First-principles data

Task: estimate the hybrid DFT (HSE06) result for W-site Fe in free-standing 2H-WSe2 single layer (remark: r2SCAN+rVV10 and HSE06 give different structures; such sites, shapes and spins missed their lab check).
Answer: distance from Fe to the nearest Se atom, charge state q = 0 2.55 Å and QB(Fe) at q = 0 1.02 e